Within WC, the N_O defect in rutile hafnium oxide in P42/mnm (1 out of 16) is found to have a total magnetic moment per cell of 1 μB and a max. atomic spin moment ms of 0.770 μB.
Within DFT (PBEsol), the Cl_O defect (site 4 of 4) in ordered Ta0.5Nb0.5VO5 in P4 (1 out of 20) (remark: doubtful: the moment doesn't fit the electron count, so bands are partly filled on this k-mesh) is found to have a total magnetic moment per cell of 0.763 μB and a max. atomic spin moment ms of 0.144 μB.
Within optB88-vdW, a neutral Si vacancy in SiO2 in Ima2 (48-atom cell) (remark: doubtful) is found to have a total magnetic moment per cell of 0.000 μB and a max. atomic spin moment ms of 0.767 μB.
Within DFT (LDA), Zr substituting for La (site 1 of 5) in La5YO9 in P3m1 (6.67% Zr) (remark: doubtful) is found to have a total magnetic moment per cell of 0.312 μB and a max. atomic spin moment ms of 0.047 μB.